{"formula": "Si(100)-(2×1), with one NH2 and one H on each dimer, and every NH2 on the same side of the row", "case": "band of the scissor of NH2 bonded to Si (4 modes per cell) at the reacting site before the step N-H* + MoO2Cl2 → N-MoO2Cl* + HCl, 1.2 nm² cell", "xc": "r2SCAN+rVV10", "remark": "not checked against measurements; this method's intensities are noisy on Si and Ge, and weak ones by twofold or more", "infrared band strength per cell for out-of-plane polarisation [km/mol]": 41}
{"formula": "unsupported (001) nanosheet comprising 6 cationic layers of antipolar Pbca-HfO2", "case": "top and bottom surfaces each with 2 H2O added per 52 Å², Miller indices of the 10.0 × 5.2 × 5.0 Å cell", "xc": "LDA on r2SCAN+rVV10 geometries", "remark": "not checked against measurements; sensitive to the arrangement of H", "abs(E_vac(top face) − E_vac(bottom face)) [eV]": 0.39}
{"formula": "amorphous InGaZnO4", "case": "O atom (neighbours Ga at 1.86 Å (which has 4 O), Zn at 1.97 Å (4 O), In at 2.10 Å (4 O); 3.23 Å from the defect) at an O vacancy (charge +1; the missing O was bonded to 2 In and 1 Ga; nearest metals In at 2.1 Å, In at 2.2 Å, Ga at 3.0 Å, In at 3.2 Å and Ga at 3.5 Å)", "xc": "HSE06 on r2SCAN geometries", "remark": "a learned potential made the glass; it may ionize in a larger cell; this form is never the stable one in HSE06", "s-projected atomic spin population (PAW sphere) [electrons]": 0.005, "p-projected spin density integrated over the atomic PAW sphere [electrons]": 0.050}
{"formula": "otherwise H-terminated 4H-SiC(000-1)", "case": "reaction SiH2(g) → SiH2* (addition to dangling bonds; the Si atom bridges the two sites) at two neighbouring top atoms (bare C and bare C), 0.98 nm² slab cell", "xc": "r2SCAN+rVV10", "remark": "this method missed its lab check on barriers; a spin crossing wasn't calculated; no saddle was found", "Ea from the start of the path [eV]": 0.00}
{"formula": "gas-phase reaction [In(NHtBu)3]2 → 2 In(NHtBu)3", "xc": "ωB97M-V//PBE0-D3(BJ)", "remark": "not checked against measurements", "reaction enthalpy for dissociation at 298 K [kJ/mol]": 216.2, "free energy change ΔG for the reaction at 298 K, 1 bar [kJ/mol]": 140, "free energy change ΔG for the reaction at 500 K, 1 bar [kJ/mol]": 87, "free energy change ΔG for the reaction at 700 K, 1 bar [kJ/mol]": 35}
{"formula": "cubic Sc2O3", "sg": "Ia-3", "case": "C migration by the interstitial mechanism, path: the lowest for long-range travel, charge +4", "xc": "DFT-PBEsol", "remark": "a rival form or path lies close; not checked against measurements", "ΔP_min, lowest principal value of the transition-state elastic dipole tensor less the orientational average of the ground-state one (P > 0 for expansion) [eV]": -8.6, "ΔP2 (ΔP1 ≤ ΔP2 ≤ ΔP3), principal values of the saddle-point elastic dipole minus the orientation-averaged ground-state dipole, positive = expansive [eV]": 2.1, "maximum eigenvalue of the elastic dipole difference P_saddle − ⟨Pgs⟩, with ⟨ ⟩ the average over orientations (positive = expansive) [eV]": 2.7}
{"formula": "gaseous WOCl4(OH2)", "case": "name: aquatetrachlorooxotungsten", "xc": "binary-encounter-Bethe (BEB) theory on Hartree-Fock orbitals with an ωB97M-V threshold", "remark": "not checked against measurements; Hartree-Fock's electronic state may differ from DFT's", "electron-impact ionisation rate coefficient for Maxwellian electrons at kT = 2 eV [m³/s]": 2.2e-16, "electron-impact ionisation rate coefficient for Maxwellian electrons at kT = 3 eV [m³/s]": 2.4e-15, "electron-impact ionisation rate coefficient for Maxwellian electrons at kT = 5 eV [m³/s]": 1.9e-14, "electron-impact ionisation rate coefficient for Maxwellian electrons at kT = 10 eV [m³/s]": 1.2e-13}
{"formula": "rock salt Al0.75Sc0.25N with Hf on 6.25% of the cation sites and compensating vacancies on 2.08% of the cation sites", "case": "stress-free, one quasi-random Al32Sc12Hf3N48 cell", "xc": "HSE06 on r2SCAN+rVV10 geometries", "remark": "not checked against measurements", "valence band offset relative to the wurtzite phase (anion-aligned) [eV]": 0.36, "conduction band minimum relative to that of the wurtzite phase, anion-aligned [eV]": -1.04}
{"formula": "one Cr atom on suspended single-layer 1T-ZrS2 with a closest-spaced pair of V_S, one per face", "xc": "rev-vdW-DF2 on r2SCAN+rVV10 geometries", "remark": "not checked against measurements; the empty opening is metastable", "penetration barrier through the sheet from the landing site [eV]": 1.05}
{"formula": "amorphous Na2Si2O5", "case": "reaction Si-O + H2O → Si-OH + H-O of one molecule with one Si-O bond, at one 1.57 Å bond picked for a low transition state, with the attacked Si bonded to 4 O, and the leaving O to 1 Si and 3 Na at angles of 92°, 100° and 147° to the bond", "xc": "PBE0-D3(BJ) on r2SCAN+rVV10 geometries", "remark": "barely checked against measurements; a learned potential made the glass; other bonds change too; probably about 0.2 eV too low, to judge by coupled cluster on molecules; the search is unsure in glasses with a metal; includes the molecule's move from another atom, where it may react more easily; the attacked bond doesn't fully break", "barrier height from the molecule's lowest-energy configuration adjacent to the bond [eV]": 0.72}
{"formula": "a 4-atom Mg cluster on graphene", "case": "unreacted with the surface", "xc": "r2SCAN+rVV10", "remark": "this method missed its lab check; a larger cell may hold a lower, longer shape", "energy of the heaped or upright form less the flat-lying form [eV]": -0.34}
{"formula": "NiSi(010) (clean surface, Pnma indexing, b = shortest axis)", "case": "surface Si atom (bonded to 4 Ni and Si, and to Cl of the adsorbate; 0.1 Å above the adsorbate-free surface's top heavy atom) beside reacted HCl (split into Cl (on Si) and H (on Si)), adsorbate coverage of 0.89 per nm²", "xc": "PBEsol ΔSCF on r2SCAN+rVV10 geometries", "remark": "its lab check passed, but had no case like this; the thin slab distorts; the surface is metastable, as it has a lower form; other products may be lower", "Si 2p3/2 core-electron binding energy (CEBE) from EF on a scale anchored to one measured line [eV]": 100.00, "Si 2p3/2 CLS relative to the substrate component [eV]": 0.23}